HfO2 [P21212] by DFT-PBEsol -> lattice parameter a 5.092 Å, lattice parameter b 5.131 Å, lattice parameter c 4.876 Å, density 10.97 g/cm^3, avg. NN distance rNN 2.045 Å, shortest interatomic distance 1.997 Å [expt.: HfO2 (phase not stated): density = 10.2 g/cm³]
NbWS4, nanosheet by DFT-PBE -> lattice parameter a 3.275 Å, lattice parameter b 5.683 Å, avg. NN distance rNN 2.431 Å, thickness between the outermost atoms 3.135 Å, avg. distance from Nb to its 6 NNs 2.467 Å